DFT results

Formula; Space group; Method; Result
LiO6Ti3; No. 12; r2SCAN, with independent particles; "film k at 365 nm 0.12; real part of the film's complex refractive index at 365 nm 2.54"
As2O9Zr2; No. 12; GLLB-SC; band gap calculated with the GLLB-SC functional 7.50 eV